Simulation summary

Q: What does DFT-r2SCAN give for Mg3PdIn (C2/m)?
A: The resistivity times mean free path along worst axis is 25.9 ×10⁻¹⁶ Ω m².

Task: estimate the DFT-r2SCAN result for BaRh2Ge2 (P21/c).
Answer: resistivity times mean free path along worst axis 74.9 ×10⁻¹⁶ Ω m²

Task: estimate the DFT-r2SCAN result for Mg14NiSn (P-6m2).
Answer: resistivity times mean free path along worst axis 19.6 ×10⁻¹⁶ Ω m²

Q: What does DFT-r2SCAN give for SrZnSi (P6_3/mmc)?
A: The resistivity times mean free path along worst axis is 74.3 ×10⁻¹⁶ Ω m².